Simulation summary

[harmonic transition-state theory on RPBE//rev-vdW-DF2] H-elimination step cyclo[CH2CH2CH2CH2CH2]* → cyclo[CH2CH2CH2CH2CH]* + H* on an Mo(321) slab: log10 kb (s⁻¹ per site, unit coverages) at 300 °C = 0.4, base-10 logarithm of the reactive sticking coefficient at 300 °C = -9.8
[harmonic transition-state theory on r²SCAN+rVV10//rev-vdW-DF2] HCOOH* → CHOH* + O* on EtCp-precovered Ru(0001) (1.9 EtCp/nm²), 1.59 nm² cell (remark: the same calculation in rev-vdW-DF2 missed its lab check on clean surfaces' barriers; an adsorbed state may be short-lived): log10 kb (s⁻¹ per site, unit coverages) at 300 °C = 1.0